Calculated properties

* V_N carrying 2 extra F atoms near the SiO2 interface with the polar faces of Al0.25Ga0.75N, in Al0.25Ga0.75N, 1.3 Å from the metal-polar Al0.25Ga0.75N(0001)/SiO2 interface (no. 1): r2SCAN (remark: one site in one model; shallow levels aren't counted; includes a wider rearrangement of the stack; the defect moves or rebonds away from this site; its depth differs with its charge) equilibrium charge state with EF = E_VBM of Al0.25Ga0.75N 1 e, thermodynamically stable charge state at EF = E_CBM in Al0.25Ga0.75N -1 e
* an N dangling bond (backed by two Si and one Ga) with O in place of the N near the interface of Si3N4 on the polar faces of Al0.25Ga0.75N, 1.4 Å into the amorphous Si3N4 from interface 1, the metal face, (0001), of Al0.25Ga0.75N against Si3N4: HSE06 (remark: one site in one model; shallow levels aren't counted; the defect moves or rebonds away from this site; the carrier is trapped on other atoms nearby) equilibrium charge state with EF = E_VBM of Al0.25Ga0.75N 1 e, thermodynamically stable charge state at EF = E_CBM in Al0.25Ga0.75N 0.00 e